First-principles data

compound	case	method	remark	high-frequency dielectric constant along a	bb component of the electronic dielectric tensor	clamped-ion dielectric constant in the c direction
8-formula-unit perovskite BaTiO₃ cell containing 2 Er in place of Ti and 1 vacant O site	lowest arrangement found, stress-free, space group P1, pseudocubic axes a ≤ b ≤ c	DFT-PBEsol	the same calculation in PBEsol on the r2SCAN+rVV10 structure missed its lab check	5.16	5.17	5.03
perovskite SrZrO3 with 2 Y for Sr and 1 Sr vacancy in 8 formula units	lowest arrangement found, stress-free, space group Pm, pseudocubic axes a ≤ b ≤ c	DFT (LDA)	the same calculation in PBEsol on the r2SCAN+rVV10 structure missed its lab check	4.61	4.65	4.75
8-formula-unit KTaO₃ perovskite supercell with 4 Na substituted for K	one quasi-random cell, stress-free, space group Pmmm, pseudocubic axes a ≤ b ≤ c	DFT-PBEsol	the same calculation in PBEsol on the r2SCAN+rVV10 structure missed its lab check; functionals give different space groups	5.34	5.34	5.34
rock-salt MgO supercell with 4 of its 16 Mg atoms replaced by Zn	one quasi-random cell, stress-free, space group Fmm2, pseudocubic axes a ≤ b ≤ c	PBEsol on r²SCAN+rVV10 geometries	this method missed its lab check	3.62	3.57	3.57
(100)-oriented anatase TiO₂/GeO₂ superlattice	3 and 1 cation planes in turn, stress-free, space group Pmma, the ideal anatase cell's axes	PBEsol on r²SCAN+rVV10 geometries	this method missed its lab check	6.09	6.11	5.77
(110)-oriented rock-salt MgO/ZnO superlattice	3 and 1 cation planes in turn, stress-free, space group Pmmm, pseudocubic axes a ≤ b	DFT-PBEsol	the same calculation in PBEsol on the r2SCAN+rVV10 structure missed its lab check	3.60	3.60	3.70
rutile cell of 16 TiO₂ formula units in which 1 Er and 1 Ta occupy Ti sites	lowest arrangement found, stress-free, space group Cm, the ideal rutile cell's axes a ≤ b	PBEsol on r²SCAN+rVV10 geometries	this method missed its lab check; the rutile cell can't hold a distortion that may lower it	6.98	6.98	8.17
rutile TiO₂ supercell (16 formula units) with 1 In substituting for Ti and 1 Cl for O	lowest arrangement found, stress-free, space group Cm, the ideal rutile cell's axes a ≤ b	DFT (LDA)	the same calculation in PBEsol on the r2SCAN+rVV10 structure missed its lab check; the rutile cell can't hold a distortion that may lower it	6.85	6.79	8.19
rutile cell of 16 TiO₂ formula units in which 1 Ga and 1 P occupy Ti sites	lowest arrangement found, stress-free, space group P1, the ideal rutile cell's axes a ≤ b	DFT (LDA)	the same calculation in PBEsol on the r2SCAN+rVV10 structure missed its lab check; the rutile cell can't hold a distortion that may lower it	6.49	6.54	7.80
8-formula-unit perovskite BaZrO₃ cell containing 1 N and 1 F in place of O atoms	lowest arrangement found, stress-free, space group Pmm2, pseudocubic axes a ≤ b ≤ c	DFT-PBEsol	the same calculation in PBEsol on the r2SCAN+rVV10 structure missed its lab check; its symmetry isn't settled	4.94	4.99	4.96
perovskite CaTiO₃/CaHfO₃ (110) superlattice	1 and 1 cation planes in turn, stress-free, space group P21/c, pseudocubic axes a ≤ b	PBEsol on r²SCAN+rVV10 geometries	this method missed its lab check	5.11	5.05	4.80
perovskite CaTiO₃/CaZrO₃ (111) superlattice	3 and 1 cation planes in turn, stress-free, space group P21/c, pseudocubic axes a ≤ b ≤ c	DFT (LDA)	the same calculation in PBEsol on the r2SCAN+rVV10 structure missed its lab check	5.81	5.83	5.83
8-formula-unit perovskite BaZrO₃ cell containing 2 Ga in place of Zr and 1 vacant O site	lowest arrangement found, stress-free, space group Amm2, pseudocubic axes a ≤ b ≤ c	DFT (LDA)	the same calculation in PBEsol on the r2SCAN+rVV10 structure missed its lab check	4.85	4.85	4.73
8-formula-unit perovskite BaZrO₃ cell containing 1 Sc and 1 Ta in place of Zr atoms	lowest arrangement found, stress-free, space group P2/m, pseudocubic axes a ≤ b ≤ c	DFT (LDA)	the same calculation in PBEsol on the r2SCAN+rVV10 structure missed its lab check; its symmetry isn't settled	4.95	4.94	5.00
anatase TiO2 with 1 Al for Ti and 1 V for Ti in 16 formula units	lowest arrangement found, stress-free, space group Pm, the ideal anatase cell's axes a ≤ b	DFT (LDA)	the same calculation in PBEsol on the r2SCAN+rVV10 structure missed its lab check	6.81	6.77	6.31
anatase polymorph of TiO₂ with 4 Zn and 8 Sb incorporated substitutionally at Ti sites for every 12 formula units	lowest arrangement found, stress-free, space group Cm, the ideal anatase cell's axes a ≤ b	PBEsol on r²SCAN+rVV10 geometries	this method missed its lab check	4.51	4.58	4.41
anatase TiO₂ with 2 W_Ti + 1 Ti vacancy per 16 f.u.	lowest arrangement found, stress-free, space group C2, the ideal anatase cell's axes a ≤ b	PBEsol on r²SCAN+rVV10 geometries	this method missed its lab check	6.52	6.52	5.91
Ruddlesden-Popper-type Sr₅Ti₄O₁₃ with tin substituting for 1 of the titanium atoms in 2 formula units	stress-free, space group P1, the ideal Ruddlesden-Popper cell's axes a ≤ b	DFT-PBEsol	the same calculation in PBEsol on the r2SCAN+rVV10 structure missed its lab check	5.55	5.55	5.39
Ruddlesden-Popper-type Sr₄Ti₃O₁₀ with 2 La and 2 Sc substituting for Sr and Ti, respectively, per 2 formula units	lowest arrangement found, stress-free, space group P1, the ideal Ruddlesden-Popper cell's axes a ≤ b	DFT (LDA)	the same calculation in PBEsol on the r2SCAN+rVV10 structure missed its lab check; the Ruddlesden-Popper cell can't hold tilts that may lower it	5.30	5.31	5.18